At the DFT-r2SCAN level, the strontium copper plutonium sulfide Sr2Cu2PuS5 in C2/m shows an other spins edge below the valence band top of 0.19 eV and an other spins edge above the conduction band bottom of 1.49 eV. According to DFT-r2SCAN, intermetallic Au7Ga3 in P63mc has a permittivity at 633 nm (ε1) of -16 and a permittivity at 633 nm (ε2) of 25. According to DFT-r2SCAN, intermetallic LaYIn6 in P-6m2 has a volume of 25.9 Å³ per atom. According to r2SCAN+U, CuSeO4 (copper selenate) in P-1 has a field gradient Vzz (Se) of -1.59 ×10²¹ V/m² and a field gradient's asymmetry (Se) of 0.84. According to r2SCAN+U, Cr(PO4)F in P-1 has an elastic constant (C45) of 21.1 GPa, an elastic constant (C46) of 6.2 GPa and an elastic constant (C56) of 9.5 GPa. According to r2SCAN+rVV10, Ba2Sb2Te in I4/mmm has a mean Bader charge (Ba) of 1.30 e, a mean Bader charge (Sb) of -0.61 e and a mean Bader charge (Te) of -1.40 e. At the DFT-r2SCAN level, the titanium palladium nitride Ti4PdN2 in Cmcm shows a mean Bader basin volume (Ti) of 10.0 Å³, a mean Bader basin volume (Pd) of 23.3 Å³ and a mean Bader basin volume (N) of 12.0 Å³. According to r2SCAN+rVV10, C10H18AgN3O6 in P-1 has an energy above hull of 253 meV/atom, a cohesive energy of 4.39 eV/atom and a density of 1.93 g/cm³.